Computed values

Crystal & System & Functional & Remark & Result \\
\hline
bare Ir(111) & band of the Ir-H stretch of IrH bonded to 9 Ir (one mode per cell) at the reacting site before the step Et* + H* → C2H6 (earlier: C2H6 dissociates at a bond to H), 1.0 nm² cell & r2SCAN+rVV10 & - & average length of the bonds undergoing the stretching vibration 1.591 angstrom; interatomic force constant along the bond axis, from the Cartesian Hessian 16.6 eV/Å² \\
gaseous Fe(CO)4 & name: tetracarbonyliron & binary-encounter-Bethe (BEB) theory on Hartree-Fock orbitals with an ωB97M-V threshold & not checked against measurements; a ground state's spin is unsure & k$_{ion}$ (Maxwellian electrons, k$_{BT}$ = 2 eV) 4.5e-16 m³/s; k$_{ion}$ (Maxwellian electrons, k$_{BT}$ = 3 eV) 2.5e-15 m³/s \\